DFT results

delta-ZrH2 [Fm-3m]; r²SCAN (remark: elastically unstable); mass per unit volume: 5.61 g cm⁻³ [experiment: ZrH2 (tetragonal, I4/mmm): density 5.616 g/cm³]
Cs2NaLiTe2 [P-4m2, no. 115]; r2SCAN+rVV10; effective hole mass parallel to the ab plane: 0.97 m0; m_h* along c: 3.9 m0
GaCrS3 [Pnma, no. 62]; r²SCAN; ∂E_g/∂p: 0.5 meV/GPa; computed V(dE_g/dV): -0.02 eV; computed direct band gap deformation potential ∂E_g,dir/∂ln V: 0.34 eV; d(log moment)/d(log volume): 0.27; bulk modulus (K): 42.1 GPa
Na4Pt3 [P6/mmm]; r²SCAN; Pt 5d electron count per atom (filled states): 9.2; barycentre of the filled part of the Pt 5d band referenced to the Fermi energy: -2.58 eV